According to DFT-r2SCAN, PtRh (R-3m, rhombohedral) has a density of states within about 0.4 eV of the Fermi level of 1.525 states/eV per atom. According to DFT-PBEsol, a substitutional In impurity at the Cd site (next to 6 Se) in Cd$_4$Se$_3$S (Pm-3m, cubic) (6.25% In) has a density of states within about 0.4 eV of the Fermi level of 0.074 states/eV per atom. According to DFT-PBEsol, a substitutional Bi impurity at the Sb site in Pt$_3$SrBa$_2$Sb$_3$ (R32, rhombohedral) (1 in 12) has a density of states within about 0.4 eV of the Fermi level of 0.553 states/eV per atom. At the DFT-r2SCAN level, a substitutional Zn impurity at the Fe site in L21 AlFe$_2$Mn (1 in 16) (remark: not the ground state) shows a density of states within about 0.4 eV of the Fermi level of 0.913 states/eV per atom, a spin polarisation near the Fermi level of -42.75 %, a net spin moment of the cell of 57.99 μB and a largest spin moment on one atom of 2.770 μB.